Computed values

According to r²SCAN shifted to the HSE06 gap, CuSbOS in No. 129 has a long-wavelength refractive index of 3.35, an optical dielectric constant of 11.2, a refractive index at 589 nm of 4.32, an optical birefringence (λ → ∞) of 0.156, a Δn at 589 nm of 0.022 and a direct absorption onset at α = 1 μm⁻¹ of 1.54 eV.
According to r²SCAN+rVV10, Cs<sub>2</sub>Cu<sub>2</sub>AuI<sub>6</sub> in No. 12 has a per-atom electron population of the occupied Cs(5p) states of 6.0, a Cs 5p-band center vs. VBM (occupied states) of -8.46 eV, a per-atom electron population of the occupied Cu(3d) states of 9.8, a Cu 3d-band center vs. VBM (occupied states) of -1.66 eV, a per-atom electron population of the occupied Au(5d) states of 9.6 and an Au 5d-band center vs. VBM (occupied states) of -4.21 eV.
At the r²SCAN level, ScRuAl in No. 107 shows an average Bader volume per Sc atom of 10.8 Å³, an average Bader volume per Ru atom of 26.1 Å³ and an average Bader volume per Al atom of 12.1 Å³.
According to r²SCAN+rVV10, Al<sub>3</sub>H<sub>7</sub>S in No. 156 has a splitting of the top two valence bands of 0.26 eV.